First-principles data

TaNb3C4 (space group Pmm2) by PBE → density 9.382 g/cc, mean NN distance 2.239 Å, a-axis lattice constant 3.112 Å, unit-cell parameter b 5.355 Å, c-axis lattice parameter 5.392 Å, mean bond length at the C site for 6-fold coordination 2.241 Å
Pt2SeTe, isolated sheet, two layers, parallel, Se over Pt by LDA → D(E) averaged from about 0.2 eV below to about 0.2 eV above EF 0.570 states/eV per atom
FeBr2, isolated sheet, two layers, turned 180°, Br over a deeper Br by LDA → D(E) averaged from about 0.2 eV below to about 0.2 eV above EF 1.081 states/eV per atom, spin polarisation near the Fermi level -100 %, highest spin magnetic moment among all atomic sites 3.442 μ_B
BaO2 (space group Cmcm) by PBEsol → density 4.555 g/cc, mean NN distance 1.869 Å, a-axis lattice constant 5.936 Å, unit-cell parameter b 7.967 Å, c-axis lattice parameter 5.221 Å, mean bond length at the Ba site for 8-fold coordination 2.697 Å [lab value: BaO2 (tetragonal, I4/mmm): density = 5.43 g/cm³]
Ti2TaAlC2 (space group P63/mmc) by WC → calculated bandgap energy 0.00 eV
PtSSe, sheet, two layers, parallel, Se over S by LDA (remark: doubtful) → electron affinity 5.60 eV
Hf2Zr2CN3 (space group C2/m), 2 + 2 superlattice by r²SCAN (remark: doubtful: the cells may differ in a second way, such as a distortion that only some of them made, so their differences needn't come from the stated change) → mean bond length at the Zr site for 6-fold coordination 2.305 Å, mean bond length at the Hf site for 6-fold coordination 2.278 Å
TiNbCrN3 (space group P-3m1) by PBEsol → V/N 9.4 Å3/atom